DFT results

At the r²SCAN+rVV10 level, the reaction Mo(NMe2)4 → Mo(NMe2)3* + NMe2* (Mo(NMe2)4 = tetrakis(dimethylamido)molybdenum) on bare cobalt(0001) (supercell area of 0.84 nm²) (remark: crowded by its periodic images) shows a d_TS(Mo–N) of the bond cleaved in the reaction of 3.28 Å and a lower bound on the magnitude of the imaginary vibrational frequency at the transition state of 44 cm⁻¹.